First-principles data

Q: What does r2SCAN on HSE06 geometries give for a Pd dopant on a Si site (Pd_Si) in 4H-SiC (4H polytype, charge -1, spin 3/2, on the hexagonal site of Si, about C3v symmetry)?
A: The spin population summed over all C atoms is 1.71 electrons, the spin population summed over all Pd atoms is 0.97 electrons and the spin population summed over all Si atoms is 0.32 electrons.